First-principles data

Ta2N in P-31m, trigonal, silver diffusion via vacancies, occupying the Ta lattice site, associated with a missing Ta atom by optB86b-vdW on r²SCAN geometries (remark: not checked against measurements; activation energies built on it missed their lab check) → migration barrier (within the (001) plane) 3.96 eV, upper bound on the migration barrier (in all three dimensions) 4.01 eV, top of the highest hop in which the guest moves (above the lowest guest-vacancy pair) 0.86 eV
Mo3Al in Pm-3n, cubic, aluminum vacancy (V_{Al}) by PBEsol (remark: the same calculation in r2SCAN missed its lab check on diffusion in compounds) → migration barrier 4.08 eV, activation energy of diffusion, formation plus migration (stoichiometric crystal at 300 °C) 7.22 eV
rocksalt MgO, interstitial zinc (Zn_{i}) diffusion, path: the lowest for long-range travel, charge +2 by HSE06 (remark: not checked against measurements) → migration barrier 0.86 eV, migration volume (positive if pressure raises the barrier) 0.6 Å³, slope of the migration barrier with tensile biaxial strain in the (001) plane (minimum over orientations) -275 meV/%, slope of the migration barrier with tensile biaxial strain in the (001) plane (maximum over orientations) 124 meV/%, slope of the migration barrier with tensile strain under uniaxial stress along [110] (minimum over orientations) -156 meV/%, slope of the migration barrier with tensile strain under uniaxial stress along [110] (maximum over orientations) 59 meV/%
MoC in P-6m2, Al migration by the vacancy mechanism, on Mo's site, paired with a vacancy of Mo by r2SCAN (remark: not checked against measurements; activation energies built on it missed their lab check) → migration barrier (within the (001) plane) 2.54 eV, upper bound on the migration barrier (in all three dimensions) 3.43 eV, top of the highest hop in which the guest moves (above the lowest guest-vacancy pair) 0.98 eV
TaB2 in P6/mmm, hexagonal, copper diffusion via vacancies, occupying the Ta lattice site, associated with a missing Ta atom by optB86b-vdW on r²SCAN geometries (remark: not checked against measurements; activation energies built on it missed their lab check) → migration barrier (within the (001) plane) 5.17 eV, upper bound on the migration barrier (in all three dimensions) 7.97 eV, top of the highest hop in which the guest moves (above the lowest guest-vacancy pair) 5.17 eV
wurtzite AlN in P6_3mc, hexagonal, migration of the Y_{Al}–V_{Al} pair, path: the lowest for long-range travel within one plane, charge -3 by PBEsol (remark: not checked against measurements) → migration barrier 2.64 eV
TiAlN2 in I41/amd, Cu migration by the vacancy mechanism, an ordered alloy, on N's site, paired with a vacancy of N by optB86b-vdW on r²SCAN geometries (remark: not checked against measurements; activation energies built on it missed their lab check) → migration barrier (in all three dimensions) 3.43 eV, top of the highest hop in which the guest moves (above the lowest guest-vacancy pair) 1.67 eV
Ta vacancy on the Si/Ta-terminated (11-20) surface of C40 TaSi2, lowest-energy termination, no surface reconstruction by r2SCAN (remark: this method missed its lab check on pure metals' adatoms; a lower path may exist; a lower form of the defect may exist; this ideal face wouldn't be stable in equilibrium) → migration barrier (along [001]) 3.83 eV